Calculations on the reaction Al(CH3)2* → AlCH3* + CH3* (decomposition of an adsorbed fragment; the group's CH3 moves to a surface Si atom that is three or more bonds from its site, and its Al atom bonds to a surface Si atom that is two bonds from its site) at the two atoms of one dimer (Si-Al(CH3)2 and Si-CH3) on otherwise clean Si(001)-(2×1) surface (surface cell area 2.36 nm²) with r2SCAN+rVV10 (remark: the reference surface relaxed to a lower form) yield a lower bound on the transition state's imaginary frequency of 199 cm-1.